First-principles data

1. cubic Ta3Sn (Pm-3n): r2SCAN meta-GGA density of states within about 0.2 eV of the Fermi level 1.059 states/eV per atom
2. CeCoGeH (P4/nmm): DFT-LDA (remark: doubtful: the average over energy may be far from the value at the Fermi level itself, and can even change the other way) density of states within about 0.2 eV of the Fermi level 1.460 states/eV per atom
3. trigonal VTaSiC3 (P3m1), ε_[1-100] = +1%, uniaxial: r2SCAN meta-GGA density of states within about 0.2 eV of the Fermi level 0.430 states/eV per atom, energy relative to the unstrained cell 1.097 meV/atom, uniaxial stress, positive in tension 3.026 GPa
4. tetragonal Hf5Te4 (I4/m), sheared by +3% between the [001] and [100] axes: DFT (PBEsol) density of states within about 0.2 eV of the Fermi level 0.528 states/eV per atom, energy relative to the unstrained cell 3.912 meV/atom, shear stress 1.784 GPa
5. rhombohedral Ti3FeTe6 (R-3): r2SCAN+rVV10 density of states within about 0.2 eV of the Fermi level 0.624 states/eV per atom
6. cubic Sr2MnReO6 (Fm-3m): DFT (PBEsol) (remark: doubtful) density of states within about 0.2 eV of the Fermi level 0.360 states/eV per atom, spin polarisation near the Fermi level -13.27 %, largest spin moment on one atom 2.941 μB
7. tetragonal RbSbV2O6 (I-42m), under 9 GPa pressure: WC density of states within about 0.2 eV of the Fermi level 0.413 states/eV per atom, largest spin moment on one atom 0.007 μB, spin polarisation near the Fermi level 55.14 %
8. orthorhombic Ti4Pt2Si3Ge (Amm2): DFT (PBEsol) density of states within about 0.2 eV of the Fermi level 0.627 states/eV per atom
9. NiCrSb2 (P63/mmc): DFT (PBEsol) (remark: not the ground state) density of states within about 0.2 eV of the Fermi level 0.808 states/eV per atom, spin polarisation near the Fermi level -6.18 %, shear modulus (Hill average) 44.20 GPa, Young's modulus (Hill average) 111.5 GPa, elastic constant C11 108.0 GPa, elastic constant C12 45.43 GPa
10. tetragonal NbTiMoCo (P4mm), fixed HfTiMoCo cell: r2SCAN meta-GGA density of states within about 0.2 eV of the Fermi level 0.780 states/eV per atom, mean Fermi velocity 2.447 10⁵ m/s
11. orthorhombic Nb5Ag3 (Cmm2), fixed W5Ag3 cell: r2SCAN meta-GGA density of states within about 0.2 eV of the Fermi level 0.740 states/eV per atom
12. Nb2SiSTe (P3m1): r2SCAN+D3(BJ) density of states within about 0.2 eV of the Fermi level 0.326 states/eV per atom